1. orthorhombic Cu2ZnSiS4 (Pmn21, #31), +1.5% equibiaxial strain in (001), other strain components zero: TM calculated E_gap 1.36 eV [measured: unstrained Cu2ZnSiS4 (orthorhombic wurtz-stannite, Pmn21): optical gap = 3.25 eV (optical band edge)]
2. monoclinic Na2Ga2OSe3 (C2, #5), [010] axis strained uniaxially by -0.5%: HISS+SOC calculated E_gap 3.22 eV
3. SnHfSi2O8 (Cmmm): HSE06 calculated E_gap 4.73 eV
4. trigonal V6N (P-31m, #162): LDA calculated E_gap 0.00 eV